{"formula": "platinum grain-boundary diffusion along the CSL Σ5 (210)[001] symmetric tilt boundary in face-centred cubic copper", "xc": "PBEsol", "remark": "the same calculation in r2SCAN missed its lab check", "energy of the substitutional Pt above the most stable state of Pt there [eV]": 0.00, "energy of the pair of substitutional Pt and a vacancy on Cu sites above the most stable state of Pt there [eV]": 0.48, "energy of the Pt interstitial or interstitialcy above the most stable state of Pt there [eV]": 0.28}